First-principles data

[HSE06 ΔSCF on r²SCAN+rVV10 geometries] β-Si3N4(0001) with 6.0 NH2 and 6.0 NH per nm², Zr atom (in C9H24N3Zr; bonded to 3 N, and to 2 N of the surface) of the adsorbed product of the step N-H* + Zr(NEtMe)4 → N-Zr(NEtMe)3* + HNEtMe, coverage 0.67 per nm² (remark: its lab check passed, but had no case like this; its calibration, in a metal, may not carry over; the product may have lower forms; less sure for a transition metal in a compound): core-level Zr 3d5/2 binding energy (from the vacuum level of the adsorbate-free surface, calibrated to one measured line) = 184.30 eV
[PBEsol ΔSCF on r²SCAN geometries] monoclinic ZrO2 (P21/c), Ag on Zr's site, charge -3, atom: O with 2 Zr at 1.95 to 2.05 Å and 1 Ag at 2.26 Å, 2.3 Å from the defect (remark: such values missed their lab check): core-level O 1s binding-energy shift (relative to the same site in the perfect crystal) = -1.02 eV, core-level O 1s binding-energy shift (relative to the mean over O's sites in the perfect crystal) = -1.25 eV
[PBEsol on r²SCAN geometries] tetragonal molybdenum disilicide (No. 139), manganese hopping between interstitial positions (remark: not checked against measurements; may not be converged with the cell's size; a lower path may be missing): solution energy at the highest saddle (against bulk Mn) = 6.58 eV
[r²SCAN+rVV10] MFM capacitor at V = 0 (film: Pca21 Hf₀.₅Zr₀.₅O₂ (111), both electrodes: Ru (0001)), 6 cation planes thick, ordered alloy, hcp Ru strained to fit the film, abrupt single-domain model, polarization counted from cubic fluorite, with W in place of the metal of the electrode's first plane at its top interface, polarized toward the top interface, planes counted from the interface that the polarization points away from (remark: not checked against measurements; the film became distorted at an interface): density of states at the Fermi level in cation plane 1 = 0.083 per eV per cation, density of states at the Fermi level in cation plane 2 = 0.0048 per eV per cation, density of states at the Fermi level in cation plane 3 = 0.00027 per eV per cation, density of states at the Fermi level in cation plane 4 = 0.00034 per eV per cation, density of states at the Fermi level in cation plane 5 = 0.0075 per eV per cation, density of states at the Fermi level in cation plane 6 = 0.13 per eV per cation
[r²SCAN+rVV10] clean Ge(100)-p(2×2) with buckled dimers, F atom (in F2S; bonded to S; one of 2 alike) of reacted SF4 (split into F2S (on Ge) and 2 × F (on Ge)), adsorption density 0.78 nm⁻² (remark: other products may be lower): bond length F-S = 1.61 Å, height above the adsorbate-free surface's top heavy atom = 2.3 Å
[r²SCAN+rVV10//rev-vdW-DF2] Zr(CH₃)F₃(ads) → ZrF₃(ads) + CH₃(ads) on Al-terminated ZrAl3-type ZrAl₃(110) (remark: this method puts whole depositions too far uphill): reaction energy (each species adsorbed separately) = 0.70 eV
[r²SCAN with half a core hole] indium zinc oxide (amorphous, 1 In per 5 Zn), O atom (neighbours Zn at 1.90 Å (which has 3 O), Zn at 1.92 Å (4 O), Zn at 2.01 Å (4 O), Zn at 2.04 Å (4 O); 2.4 Å from the defect) at an O vacancy (charge +2; the missing O was bonded to 4 Zn; nearest metals Zn at 1.9 Å, Zn at 2.3 Å, Zn at 2.3 Å, Zn at 2.6 Å and Zn at 3.1 Å), 1 eV smearing, energy calibration from the experimental ZnO peak position (remark: not checked against measurements; a learned potential made the glass): peak cross-section of the O K-edge absorption (1st of 3 peaks) = 1.04 Mb, peak cross-section of the O K-edge absorption (2nd of 3 peaks) = 0.88 Mb, peak cross-section of the O K-edge absorption (3rd of 3 peaks) = 0.74 Mb
[DFT-r2SCAN] amorphous In₂O₃, In atom (bonded to 6 O; 3.70 Å from the defect) at an O vacancy holding one H (charge +1; as H on metal; the missing O was bonded to 4 In; nearest metals In at 2.3 Å, In at 2.4 Å, In at 2.5 Å, In at 2.6 Å and In at 3.5 Å) (remark: not checked against measurements; a learned potential made the glass; without the cell's charged background, about 0.2 eV higher per unit of positive charge; with the core hole its sign may differ): initial-state In 1s binding-energy shift (relative to its element's mean in the defect-free film) = 0.18 eV, initial-state In 1s binding-energy shift (relative to the same atom without the defect) = 0.07 eV
[HSE06 on r²SCAN geometries] indium gallium oxide (amorphous, 1 In per 1 Ga), O atom (neighbours Ga at 1.89 Å (which has 4 O), Ga at 1.93 Å (4 O), Ga at 1.94 Å (4 O); 2.34 Å from the defect) at an O vacancy (charge 0; the missing O was bonded to 2 In and 2 Ga; nearest metals In at 2.0 Å, Ga at 2.0 Å, Ga at 2.4 Å, In at 2.9 Å and In at 3.4 Å) (remark: such values missed their lab check; a learned potential made the glass): quadrupole coupling C_Q of ¹⁷O = 6.90 MHz, field-gradient asymmetry η = 0.28
[DFT-r2SCAN] polar orthorhombic (Pca21) Hf0.5Zr0.5O2 with N on 3.12% of the anion sites and F on 3.12% of the anion sites, stress-free, one quasi-random Hf16Zr16O60N2F2 cell (remark: not checked against measurements): mean optical permittivity = 4.90
[r²SCAN+rVV10] one adsorbed Ta atom on a (110)-oriented Mo substrate compressed by 1.5% along both in-plane directions: distance to the nearest Mo atom (at the easiest hop's saddle) = 2.42 Å, height above the clean surface's outermost atom (at the easiest hop's saddle) = 1.93 Å, Bader charge (at the easiest hop's saddle) = 0.28 e, magnitude of its Hirshfeld spin moment (at the easiest hop's saddle) = 0.00 μB
[DFT-r2SCAN] tetragonal Ti₂CN (No. 141), substitutional zinc on the carbon site, ordered alloy: Bader charge of Zn = -0.82 e, magnetic moment of Zn = 0 μB, relaxation volume = 10.1 Å³, shortest Zn-Ti distance = 2.32 Å
[HSE06 on r²SCAN geometries] amorphous Ga₂O₃, O atom (bonded to 3 Ga; 2.76 Å from the defect) (the lower in coupling of 2 such) at an O vacancy holding one H (charge +1; as H on metal; the missing O was bonded to 3 Ga; nearest metals Ga at 1.9 Å, Ga at 2.2 Å, Ga at 2.6 Å, Ga at 2.7 Å and Ga at 2.9 Å) (remark: such values missed their lab check; a learned potential made the glass): quadrupole coupling C_Q of ¹⁷O = 4.76 MHz
[rev-vdW-DF2] α-cristobalite SiO2(101) with 4.9 single silanols per nm², band of the Si-O stretch of O bonded to Hf and Si (mixed with the Hf-O stretch of O bonded to Hf and Si; one mode per cell) at the reacting site after the step O-HfCl3* + O → O-HfOCl2* + Cl (earlier: HfCl4 binds at O-H and loses Cl as HCl), 1.6 nm² cell (remark: the product may have lower forms): mean length of the stretching bonds = 1.634 Å
[r²SCAN+rVV10] acetylacetone (enol) adsorbed on bare WC(0001), ending in W, molecular adsorbate, areal density 1.14 nm⁻² (remark: this method missed its lab check): adsorption energy (negative if bound) = -2.91 eV
[DFT-HSE06] wurtzite gallium nitride (No. 186), pair made of substitutional manganese on the gallium site and substitutional silicon on the gallium site, charge +1, spin 2, about Cs symmetry, nucleus: Ga with 4 N at 1.93 to 1.95 Å, 3.23 Å from the atom with the most spin, mean of 2 alike: quadrupole coupling eQVzz/h of ⁶⁹Ga = -2.39 MHz, field-gradient asymmetry η = 0.27, net spin on the atom (in its Voronoi cell) = 0.012 electrons, net s spin on the atom (in its PAW sphere) = 0.003 electrons, net p spin on the atom (in its PAW sphere) = 0.005 electrons, net d spin on the atom (in its PAW sphere) = 0.003 electrons
[DFT-r2SCAN] Mn_Co substitutional defect at the coincidence-site interface of B20-type CoSi(001) and Ti-terminated TiN(111), most stable site, solute coverage 1 atom per 1.15 nm², 6:15 coincidence cell, 0° rotation, TiN strained 1.5% and -2.4% (remark: an idealized interface, with no sites tried inside the TiN; r2SCAN probably overstates its magnetism; the host has moments that may be an artifact; the interface was relaxed in a higher electronic state): shortest Mn-Si distance from the solute = 2.45 Å, shortest Mn-Co distance from the solute = 2.53 Å, shortest Mn-Ti distance from the solute = 2.89 Å, Bader charge of the Mn solute = 0.44 e, Hirshfeld magnetic moment of the Mn solute = 3.10 μB, Voronoi volume of the Mn solute = 13.3 Å³
[r²SCAN+rVV10//rev-vdW-DF2] the reaction CH3CCH2* → CH3CCH* + H* on Al-terminated Ni2Al3(10-11) (remark: the same calculation in rev-vdW-DF2 missed its lab check): activation barrier from the adsorbed reactant = 0.60 eV
[PBEsol on r²SCAN geometries] cubic ruthenium monosilicide (No. 221), manganese diffusing by the vacancy mechanism, substitutional on the Si site, paired with V_Si (remark: not checked against measurements; activation energies built on it missed their lab check): migration barrier (in all three dimensions) = 3.28 eV, top of the highest hop in which the guest moves (above the lowest guest-vacancy pair) = 3.28 eV
[DFT-r2SCAN] Cu3Sn (Pmmn), D0a structure, axes b < c < a, in shear on (010) along [001], other stresses relaxed: distance between the Cu-Cu neighbours that the load stretches most (at 0% shear strain) = 2.606 Å, distance between the Cu-Cu neighbours that the load stretches most (at 1.4% shear strain) = 2.626 Å, distance between the Cu-Cu neighbours that the load stretches most (at 3.5% shear strain) = 2.662 Å, distance between the Cu-Cu neighbours that the load stretches most (at 7% shear strain) = 2.740 Å, distance between the Cu-Cu neighbours that the load stretches most (at 8.8% shear strain) = 2.790 Å, distance between the Cu-Cu neighbours that the load stretches most (at 10.5% shear strain) = 2.844 Å
[DFT-HSE06] orthorhombic disilicon dinitride oxide (No. 36), pair made of antisite nitrogen on the oxygen sublattice and antisite nitrogen on the oxygen sublattice, global-minimum configuration found for each charge state (remark: not checked against measurements): transition level above valence band (+1/0) = 1.77 eV, pressure coefficient of the transition level's height above the valence band (+1/0) = 5 meV/GPa, pressure coefficient of the transition level's depth below the conduction band (+1/0) = 52 meV/GPa
[CCSD(T)//ωB97X-D3(BJ)] gas-phase abstraction Cu(Me-amd) + CH₃ → Cu(CH₃NC(CH₂)NCH₃) + CH₄, Me-amd: N,N'-dimethylacetamidinate (remark: the same calculation in ωB97M-V missed its lab check on transition metals' reaction enthalpies): reaction enthalpy at 298 K = -33.3 kJ/mol
[DFT-PBEsol] Pd diffusion along the Σ11 (113)[1-10] symmetric tilt grain boundary in fcc Cu (remark: the same calculation in r2SCAN missed its lab check): energy of the substitutional Pd above the most stable state of Pd there = 0.00 eV, energy of the pair of substitutional Pd and a vacancy on Cu sites above the most stable state of Pd there = 1.02 eV
[ωB97M-V//r²SCAN+rVV10] GeH₄* on bixbyite Y₂O₃(111) fluorinated with 3.1 bridging F per nm², molecular adsorbate, areal density 0.52 nm⁻² (remark: not checked against measurements): adsorption energy (negative if bound) = -0.48 eV